Crystal, System, Functional, Remark, "Infrared intensity (per cell, field normal to the surface) [km/mol]"
"hydroxylated α-cristobalite SiO2(101) (single silanols, 4.9 OH/nm²)", "band of the symmetric B-O stretch of OH bonded to B (mixed with the Si-O stretch of O bonded to B and Si; motion of the slab's own bonds; one mode per cell) at the reacting site before the step B-O-H* + Hf(NMe2)4 → B-O-Hf(NMe2)3* + HNMe2 (earlier: BCl3 binds at O-H and loses Cl as HCl, then H2O replaces the grafted group's Cl with OH, releasing HCl (twice)), lateral cell size 1.6 nm²", r2SCAN+rVV10, "not checked against measurements; less sure, as it couples to atoms that were held", 7.6